DFT results

[LDA on r2SCAN+rVV10 geometries] free-standing wz-AlN(0001) (bulk space group P6_3mc, thickness of 7 cation layers), p(2×2), +P face capped with 3 OH⁻ and −P face with 3 H⁺, 1 Y on Al sites per 33 Å², dopants in the central layers (remark: not checked against measurements): solution energy (taking up rock-salt YN and giving off wurtzite AlN) = 2.358 eV per Y
[r2SCAN+rVV10] a free-standing (-111) film of 6 cation layers cut from monoclinic (P21/c) Hf0.5Zr0.5O2, Hf and Zr in alternate planes, with 2 H2O taken up on each face, doped with 2 Y for Hf and 1 O vacancy per 44 Å² cell, dopants in the middle layers (remark: not checked against measurements): solution energy relative to bixbyite Y2O3 and monoclinic HfO2 = 0.739 eV per Y
[LDA on r2SCAN+rVV10 geometries] free-standing (-111) slab of monoclinic (P21/c) ZrO2 with 6 cation layers, each face with 2 H2O taken up, 2 Y-for-Zr substitution plus 1 O vacancy per 44 Å² cell, dopants in the slab center (remark: not checked against measurements): solution energy relative to bixbyite Y2O3 and monoclinic ZrO2 = 0.601 eV per Y
[one-shot HSE06 on r2SCAN+rVV10 orbitals and geometries] slab model of the orthorhombic Pca21 HfO2 (010) surface (free-standing, 6 cation layers), polar axis c, 2×1 cell, bare, doped with 2 Y for Hf and 1 O vacancy per 53 Å² cell, dopants in the second cation layer at the face with the higher vacuum level before doping (remark: not checked against measurements): solution energy relative to bixbyite Y2O3 and monoclinic HfO2 = -0.267 eV per Y